Simulation summary

MnGe6Se8 in R-3, no. 148 by r2SCAN+rVV10 => mean Bader atomic volume of manganese 10.8 Å³, mean Bader atomic volume of germanium 20.6 Å³, mean Bader atomic volume of selenium 29.1 Å³
LaTaN3 in C2/m, no. 12 by r²SCAN => mean Bader atomic volume of lanthanum 20.9 Å³, mean Bader atomic volume of tantalum 11.5 Å³, mean Bader atomic volume of nitrogen 15.7 Å³
CaY2Ni4Ga2 in C2/m, no. 12 by r²SCAN => mean Bader atomic volume of calcium 14.3 Å³, mean Bader atomic volume of yttrium 16.5 Å³, mean Bader atomic volume of nickel 18.7 Å³, mean Bader atomic volume of gallium 19.8 Å³
La3NiSn7 in Amm2, no. 38 by r²SCAN => mean Bader atomic volume of lanthanum 23.9 Å³, mean Bader atomic volume of nickel 16.3 Å³, mean Bader atomic volume of tin 29.5 Å³
CsBeScSe3 in Cmcm, no. 63 by r2SCAN+rVV10 => mean Bader atomic volume of cesium 36.1 Å³, mean Bader atomic volume of beryllium 2.5 Å³, mean Bader atomic volume of scandium 10.5 Å³, mean Bader atomic volume of selenium 36.1 Å³
WMnB in Pmma, no. 51 by r²SCAN => mean Bader atomic volume of tungsten 13.5 Å³, mean Bader atomic volume of manganese 9.7 Å³, mean Bader atomic volume of boron 8.7 Å³
NdRuSi in P4/nmm, no. 129 by r²SCAN => mean Bader atomic volume of neodymium 23.2 Å³, mean Bader atomic volume of ruthenium 18.7 Å³, mean Bader atomic volume of silicon 19.9 Å³
CaRhCuSi2 in I-4m2, no. 119 by r²SCAN => mean Bader atomic volume of calcium 12.8 Å³, mean Bader atomic volume of rhodium 20.8 Å³, mean Bader atomic volume of copper 14.3 Å³, mean Bader atomic volume of silicon 17.0 Å³
CsCdInTe3 in C2/c, no. 15 by r2SCAN+rVV10 => mean Bader atomic volume of cesium 42.0 Å³, mean Bader atomic volume of cadmium 24.1 Å³, mean Bader atomic volume of indium 24.4 Å³, mean Bader atomic volume of tellurium 49.7 Å³
C5H5F5O2Zn in P-1, no. 2 by r2SCAN+rVV10 => mean Bader atomic volume of zinc 13.3 Å³, mean Bader atomic volume of hydrogen 7.2 Å³, mean Bader atomic volume of carbon 6.6 Å³, mean Bader atomic volume of oxygen 14.9 Å³, mean Bader atomic volume of fluorine 14.6 Å³
Sc2NiCuC in P4/mmm by r²SCAN => mean Bader atomic volume of scandium 11.0 Å³, mean Bader atomic volume of nickel 15.8 Å³, mean Bader atomic volume of copper 23.4 Å³, mean Bader atomic volume of carbon 12.6 Å³
Zr4As3P in P-3m1 by r²SCAN => mean Bader atomic volume of zirconium 14.3 Å³, mean Bader atomic volume of arsenic 26.3 Å³, mean Bader atomic volume of phosphorus 23.7 Å³
RbSeO3F in Pnma, no. 62 by r²SCAN => mean Bader atomic volume of rubidium 26.3 Å³, mean Bader atomic volume of selenium 8.7 Å³, mean Bader atomic volume of oxygen 18.4 Å³, mean Bader atomic volume of fluorine 16.2 Å³
TiSe in Pnma, no. 62 by r²SCAN => mean Bader atomic volume of titanium 11.2 Å³, mean Bader atomic volume of selenium 23.9 Å³
C16H14O5 in P21, no. 4 by r2SCAN+rVV10 => mean Bader atomic volume of carbon 10.0 Å³, mean Bader atomic volume of hydrogen 5.9 Å³, mean Bader atomic volume of oxygen 16.6 Å³
Ba3Co2RuO9 in Cm, no. 8 by r2SCAN+U => mean Bader atomic volume of barium 21.9 Å³, mean Bader atomic volume of cobalt 6.9 Å³, mean Bader atomic volume of ruthenium 9.7 Å³, mean Bader atomic volume of oxygen 12.1 Å³
La2SiO5 in C2/c, no. 15 by r²SCAN => mean Bader atomic volume of lanthanum 20.2 Å³, mean Bader atomic volume of silicon 2.9 Å³, mean Bader atomic volume of oxygen 17.3 Å³
Ni2TiGa in P63/mmc, no. 194 by r²SCAN => mean Bader atomic volume of nickel 14.1 Å³, mean Bader atomic volume of titanium 10.0 Å³, mean Bader atomic volume of gallium 13.8 Å³
Cr2MnSi in Immm by r²SCAN => mean Bader atomic volume of chromium 10.3 Å³, mean Bader atomic volume of manganese 11.4 Å³, mean Bader atomic volume of silicon 13.1 Å³
Cs2TiI2Cl4 in I4/mmm, no. 139 by r2SCAN+rVV10 => mean Bader atomic volume of cesium 37.5 Å³, mean Bader atomic volume of titanium 8.9 Å³, mean Bader atomic volume of iodine 45.5 Å³, mean Bader atomic volume of chlorine 31.3 Å³
Na2TeO3 in P21/c by r²SCAN => mean Bader atomic volume of sodium 8.4 Å³, mean Bader atomic volume of tellurium 18.1 Å³, mean Bader atomic volume of oxygen 17.1 Å³
Sc4GaTe3 in P2/c, no. 13 by r²SCAN => mean Bader atomic volume of scandium 12.6 Å³, mean Bader atomic volume of gallium 32.7 Å³, mean Bader atomic volume of tellurium 38.2 Å³
Na2TcBr6 in P21/c, no. 14 by r2SCAN+rVV10 => mean Bader atomic volume of sodium 9.9 Å³, mean Bader atomic volume of technetium 13.8 Å³, mean Bader atomic volume of bromine 35.0 Å³
C14H13Cl2NO3 in P-1 by r2SCAN+rVV10 => mean Bader atomic volume of carbon 9.2 Å³, mean Bader atomic volume of hydrogen 6.2 Å³, mean Bader atomic volume of oxygen 15.0 Å³, mean Bader atomic volume of nitrogen 13.4 Å³, mean Bader atomic volume of chlorine 31.4 Å³
Ba4BiI3 in P2/c by r2SCAN+rVV10 => mean Bader atomic volume of barium 31.7 Å³, mean Bader atomic volume of bismuth 60.7 Å³, mean Bader atomic volume of iodine 52.6 Å³
TlPuVCl6 in P-31c, no. 163 by r2SCAN+U => mean Bader atomic volume of thallium 34.2 Å³, mean Bader atomic volume of plutonium 20.7 Å³, mean Bader atomic volume of vanadium 11.5 Å³, mean Bader atomic volume of chlorine 33.2 Å³
Lu2Rh3Cd in P-3m1, no. 164 by r²SCAN => mean Bader atomic volume of lutetium 13.3 Å³, mean Bader atomic volume of rhodium 20.7 Å³, mean Bader atomic volume of cadmium 16.7 Å³
Y4BCl6 in Pbam, no. 55 by r2SCAN+rVV10 => mean Bader atomic volume of yttrium 15.2 Å³, mean Bader atomic volume of boron 24.9 Å³, mean Bader atomic volume of chlorine 31.4 Å³
K3Er(SO4)3 in Pc, no. 7 by r²SCAN => mean Bader atomic volume of potassium 20.0 Å³, mean Bader atomic volume of erbium 12.3 Å³, mean Bader atomic volume of sulfur 3.5 Å³, mean Bader atomic volume of oxygen 16.2 Å³
VMo5Rh6 in Immm, no. 71 by r²SCAN => mean Bader atomic volume of vanadium 9.7 Å³, mean Bader atomic volume of molybdenum 13.5 Å³, mean Bader atomic volume of rhodium 15.7 Å³
LiCa3Bi2H in Pnma, no. 62 by r2SCAN+rVV10 => mean Bader atomic volume of lithium 3.7 Å³, mean Bader atomic volume of calcium 15.5 Å³, mean Bader atomic volume of bismuth 55.1 Å³, mean Bader atomic volume of hydrogen 13.3 Å³
VMo3Se8 in P-6m2, no. 187 by r2SCAN+rVV10 => mean Bader atomic volume of vanadium 9.8 Å³, mean Bader atomic volume of molybdenum 13.9 Å³, mean Bader atomic volume of selenium 24.6 Å³